Formula, Theory, Remark, Activation energy relative to the separately adsorbed reactants [eV]
c-[CCHCH(O)CH2CH2CH]* + O* → c-[CCCH2CH2CH(O)CH]* + OH* on Ru(0001), rev-vdW-DF2, this method missed its lab check, 1.42